First-principles data

Formula & Symmetry & System & Method & Remark & Result \\
\hline
θ-TaN & P-6m2 & - & r²SCAN & - & C33 864.1 GPa; C44 250.9 GPa; ν$_H$ 0.210; isotropic aggregate V$_P$ 6.856 km s⁻¹; transverse acoustic velocity v$_T$ in polycrystalline form 4.152 km s⁻¹; Debye temperature derived from elastic moduli 618.7 K \\
ScTi$_3$In$_3$ intermetallic & P6$_3$/m & (0001) facet, 7.0 Å film & PET-MAD-S 1.6 (machine-learned potential) & - & γ$_{surf}$ 1.28 J/m2 \\
AlB2-type HfB$_2$ & P6/mmm & bromine-for-boron substitution, 1 in 16 & vdW-DF3-opt1 & doubtful: it includes the strain energy of another functional's geometry & ΔE$_{sub}$ 9.50 eV \\
Hf$_8$Sn intermetallic & I4/mmm & (100) facet, 4.7 Å film & r²SCAN & - & WF 3.57 eV \\
Sr2MnPt7P3 & F222 & B substituting for P (4-fold site), 1 in 6 & r2SCAN+rVV10 & - & N(E) within ~0.4 eV of E$_F$ 0.408 states/eV per atom; spin polarisation of the electronic states near the Fermi level 5.94 %; total spin magnetic moment of the cell 9.798 μB; maximum site-projected spin moment 4.367 μB \\
Ce$_2$O$_2$S(11$\bar{2}$0) & P$\bar{3}$m1 & 3.9 Å film & HSE & - & magnetic moment 0.40 μ_B/atom \\
Fe$_6$Co$_5$Ni intermetallic & P$\bar{3}$m1 & (10$\bar{1}$0) facet, 6.9 Å film & r²SCAN & - & magnetic moment 2.35 μ_B/atom \\
chromium nitride (Cr$_3$N) & P312 & - & rev-vdW-DF2 & - & N(E) within ~0.4 eV of E$_F$ 1.034 states/eV per atom \\